First-principles data

Calculations on the reaction Ir(hfac)(CO)2* → Ir(CO)2* + hfac* on Ir(111) precovered with 5.6 NH per nm² (1.61 nm² cell, hfac: hexafluoroacetylacetonate) with RPBE//rev-vdW-DF2 (remark: the layer has a lower arrangement that the search missed; the barrier may be too high, as the path starts above the reactants' lowest state; counts from the reactant's rearranged layer; the top may be too high, as its layer is in a higher form than the reactant's; the search may have missed a lower arrangement of the layer; the clean surface's value is doubtful) yield a ΔE_TS relative to the clean surface (gas-phase reference for both) of 1.22 eV. Calculations on CH3CH2I* → CH3CHI* + H* on Rh(111) with 2.5 Me-amd per nm² (1.57 nm² cell, Me-amd: N,N'-dimethylacetamidinate) with rev-vdW-DF2 (remark: this method missed its lab check on clean surfaces' barriers; the barrier may be too high, as the path starts above the reactants' lowest state; the clean surface's cell may differ in width; the clean surface's value is doubtful) yield a ΔE_TS relative to the clean surface (gas-phase reference for both) of 1.08 eV. With RPBE//rev-vdW-DF2, we obtain for the reaction Ru(cymene)(chd)* + O* → Ru(cyclo[CH2CHCHCHCHCH])(cymene)* + OH* on Ru(0001) precovered with 5.0 O per nm² (1.59 nm² cell, chd: 1,3-cyclohexadiene, cymene: p-cymene) (remark: the clean surface's cell may differ in width) a ΔE_TS relative to the clean surface (gas-phase reference for both) of 0.02 eV. Calculations on the reaction H2O2* → OOH* + H* on Mo(110) precovered with 12.5 CO per nm² (1.12 nm² cell) with optB88-vdW//rev-vdW-DF2 (remark: the same calculation in rev-vdW-DF2 missed its lab check on clean surfaces' barriers; the barrier may be far too high, as the path may not begin at the reactant's lowest pose; only an estimate, as no saddle converged; a reactant or product has no intact minimum; the clean surface's value is doubtful) yield a ΔE_TS relative to the clean surface (gas-phase reference for both) of 1.05 eV.